formula	space group	system	method	remark	result
PdNi6	I4/mmm	-	DFT-r2SCAN	-	density of states within about 0.4 eV of the Fermi energy 1.196 states/eV per atom; DOS spin polarization near EF -74.08 %; max. atomic spin moment ms 0.837 μB
Nb6Mo5Ge	C2/m	-	DFT-PBEsol	-	density of states within about 0.4 eV of the Fermi energy 0.630 states/eV per atom
Ru9Ir5	P3m1	-	DFT-PBEsol	-	density of states within about 0.4 eV of the Fermi energy 0.868 states/eV per atom; isotropic shear modulus μ (Hill approximation) 192.3 GPa; VRH Young's modulus 490.2 GPa; elastic constant C11 650.4 GPa; elastic constant C12 220.5 GPa; elastic constant C13 203.0 GPa
MoRh4Pt4	I4/mmm	neutral Rh on the Pt site (Rh_Pt), 27-atom simulation cell	DFT-PBEsol	-	density of states within about 0.4 eV of the Fermi energy 0.961 states/eV per atom
La3Ga4Cl	I4/mcm	Ge substituting for Ga, 1 in 16	DFT-PBEsol	-	density of states within about 0.4 eV of the Fermi energy 0.416 states/eV per atom
RhAl3	P63/mmc	-	DFT-r2SCAN	-	density of states within about 0.4 eV of the Fermi energy 0.189 states/eV per atom
L21 MnCo2Sn	-	Cr atom occupying a Sn lattice site (Cr_Sn), on 1 of 8 sublattice sites	BEEF-vdW	-	density of states within about 0.4 eV of the Fermi energy 0.484 states/eV per atom; DOS spin polarization near EF 58.37 %; total spin magnetic moment of the cell 42 μB; max. atomic spin moment ms 3.368 μB
Ti3Ru	Fm-3m	W substituting for Ti (next to 4 Ru and 4 Ti), 1 in 24	DFT-PBEsol	doubtful: the cells may be in different spin or electronic states, so their differences needn't come from the stated change	density of states within about 0.4 eV of the Fermi energy 1.450 states/eV per atom; total spin magnetic moment of the cell 2.012 μB; max. atomic spin moment ms 0.629 μB
Zr3PtCu2Al3	P31m	-	DFT-PBEsol	-	density of states within about 0.4 eV of the Fermi energy 0.549 states/eV per atom
Cu8Ge	I4/mmm	Pd atom occupying a Cu lattice site (Pd_Cu) (next to 10 Cu and 2 Ge), on 1 of 24 sublattice sites	DFT-r2SCAN	-	density of states within about 0.4 eV of the Fermi energy 0.313 states/eV per atom
Ta2W3	P4/mmm	Ti atom occupying a W lattice site (Ti_W) (site 3 of 4), on 1 of 24 sublattice sites	r2SCAN+SOC	-	density of states within about 0.4 eV of the Fermi energy 0.657 states/eV per atom
infinite-layer SrCuO2	P4/mmm	Gd atom occupying a Sr lattice site (Gd_Sr), on 1 of 8 sublattice sites	DFT-HSE06	-	density of states within about 0.4 eV of the Fermi energy 0.078 states/eV per atom; DOS spin polarization near EF -95.83 %; total spin magnetic moment of the cell 14 μB; max. atomic spin moment ms 6.954 μB
LiYbW2O8	P2/c	-	DFT-PBEsol	-	density of states within about 0.4 eV of the Fermi energy 1.471 states/eV per atom
TaSe2	Cm	I atom occupying a Se lattice site (I_Se) (site 1 of 2), on 1 of 24 sublattice sites	r2SCAN+SOC	-	density of states within about 0.4 eV of the Fermi energy 0.482 states/eV per atom
NbCoAl	Amm2	neutral Nb vacancy (V_Nb) (next to 5 Al, 7 Co and 4 Nb), 36-atom simulation cell	DFT-PBEsol	-	density of states within about 0.4 eV of the Fermi energy 0.922 states/eV per atom
trigonal BaSi2	-	neutral K interstitial (K_i), 54-atom simulation cell	AM05	doubtful: the cells may differ in a second way, such as a distortion that only some of them made, so their differences needn't come from the stated change	density of states within about 0.4 eV of the Fermi energy 0.336 states/eV per atom
Hf2Ta2Se7Te	Pm	Bi substituting for Se (site 5 of 7), 1 in 14	DFT-r2SCAN	-	density of states within about 0.4 eV of the Fermi energy 0.421 states/eV per atom
Ni2PTe2	P6_3/mmc	-	DFT (LDA)	-	density of states within about 0.4 eV of the Fermi energy 0.562 states/eV per atom
TaS2	R-3m	Nb atom occupying a Ta lattice site (Nb_Ta), on 1 of 8 sublattice sites	r2SCAN+D3(BJ)	-	density of states within about 0.4 eV of the Fermi energy 0.447 states/eV per atom
V2Se3	P21/m	-	rMS-RPBEl	-	density of states within about 0.4 eV of the Fermi energy 0.659 states/eV per atom
Ta2NbSb	P42/mmc	neutral Nb vacancy, 32-atom cell	DFT-PBEsol	-	density of states within about 0.4 eV of the Fermi energy 0.621 states/eV per atom
SrTa3O6	R3m	-	BLYP	-	density of states within about 0.4 eV of the Fermi energy 0.417 states/eV per atom
Mo2V2S7Se	P1	Br atom occupying a S lattice site (Br_S) (site 1 of 7), on 1 of 14 sublattice sites	rVV10	-	density of states within about 0.4 eV of the Fermi energy 0.488 states/eV per atom
MnPt5P	P4/mmm	neutral Mn vacancy (V_Mn), 28-atom simulation cell	DFT-HSE06	-	density of states within about 0.4 eV of the Fermi energy 0.411 states/eV per atom; DOS spin polarization near EF 4.65 %; total spin magnetic moment of the cell 14.83 μB; max. atomic spin moment ms 4.457 μB